First-principles data

InAl5Sb6 in Pm, V_Sb^× (site 2 of 6), relative to the pure elements, supercell of 24 atoms
functional: r²SCAN+rVV10
remark: doubtful: it includes the strain energy of another functional's geometry
defect formation energy: 3.38 eV

Mg6ZnInGa in P-62c
functional: r²SCAN
energy of formation: -0.11 eV/atom

ordered HfSnS3.5Se0.5 in Pm, V_S^× (site 7 of 7), periodic cell with 24 atoms
functional: BEEF-vdW
remark: doubtful
net spin moment of the cell: 0.225 μB
largest spin moment on one atom: 0.038 μB

TiPo in P63/mmc, Hf substituting for Ti, 25% Hf
functional: r²SCAN
density of states within about 0.4 eV of the Fermi level: 0.784 states/eV per atom

Mn in Fm-3m, Fe_Mn, 1 out of 27
functional: GGA-PBEsol
substitution energy: 0.01 eV

ordered SrAu2Ga1.5Al0.5 in P-4m2, Ga_Au^× (site 1 of 3), relative to the pure elements, supercell of 30 atoms
functional: rev-vdW-DF2
remark: doubtful: it includes the strain energy of another functional's geometry
defect formation energy: 0.24 eV

ordered In0.5Ga0.5Se in P4/mmm
functional: HSE
calculated band gap: 0.00 eV

ordered Sn0.375Ge0.625 in P-4m2
functional: GGA-PBEsol
density of states within about 0.4 eV of the Fermi level: 0.095 states/eV per atom

Ti6Al2C in Fm-3m
functional: rev-vdW-DF2
remark: doubtful: it includes the strain energy of another functional's geometry
energy of formation: -0.42 eV/atom

ScTi3Ni8 in R3m
functional: GGA-PBEsol
density of states within about 0.4 eV of the Fermi level: 1.158 states/eV per atom

ordered Mg0.5Zn0.5La(110) in Fm-3m, d_slab = 5.4 Å
functional: r²SCAN
density of states within about 0.2 eV of the Fermi level: 1.354 states/eV per atom

Cs2TeCl4Br2 in I4/mmm
functional: PET-OMAD-S (machine-learned potential)
elastic constant C44: 6.70 GPa
Poisson's ratio (Hill average): 0.258
longitudinal speed of sound in a polycrystal: 2.139 km/s
transverse speed of sound in a polycrystal: 1.221 km/s
elastic Debye temperature: 125.9 K

PbSnSTe in P21/m
functional: PET-OMAD-S (machine-learned potential)
volume: 28.3 Å³/atom

TaS2 in R-3m, O_S (site 1 of 2), 1 out of 16
functional: mBEEF
remark: doubtful: it includes the strain energy of another functional's geometry
substitution energy: -2.06 eV

Sc6WSb2 in P31m, V_Sc^× (11-fold site), relative to the pure elements, supercell of 27 atoms
functional: r²SCAN+D3(BJ)-ATM
defect formation energy: 2.77 eV

Sb2SeTe2 in P-1
functional: rev-vdW-DF2
lattice constant a: 4.230 Å
lattice constant b: 7.323 Å
lattice constant c: 10.28 Å

SrHfZr2N4 in R3m, V_Hf^×, periodic cell with 32 atoms
functional: OFR2
density of states within about 0.4 eV of the Fermi level: 0.188 states/eV per atom

BiSeBr, S_Se in a sheet, 1 out of 12
functional: vdW-DF3-opt1
remark: doubtful
ionization energy: 6.44 eV

In2Al4P5Sb in P3m1
functional: TASK
calculated widest gap near the Fermi level: 1.132 eV
calculated gap between filled and empty levels: 1.132 eV

CeNi2Al3 in P6/mmm, Lu_Ce, 1 out of 6
functional: r²SCAN+rVV10+SOC
remark: doubtful: it includes the strain energy of another functional's geometry
substitution energy: -0.12 eV

ScGa in Cmcm, (100) surface, 11.9 Å film
functional: GGA-PBEsol
work function: 3.61 eV

TbRh2Ge2 in I4/mmm
functional: r²SCAN
density of states within about 0.2 eV of the Fermi level: 0.672 states/eV per atom
spin polarisation near the Fermi level: -28.30 %
largest spin moment on one atom: 6.022 μB
experiment: ordered moment = 9.4 μB (for Tb)

Pb3S2I2, (110)-oriented slab, ca. 12 Å thick, in the ordered crystal's own setting, outermost Pb sites occupied by Sr
functional: HSE
calculated smallest direct gap: 2.443 eV

Mg3V2O8 in Cmce, Co substituting for V, 1 in 4
functional: HSE
lattice constant a: 6.039 Å
lattice constant b: 11.38 Å
lattice constant c: 8.262 Å
mean distance from the doped site to its 4 nearest neighbours: 1.683 Å
change in volume per atom: -0.754 %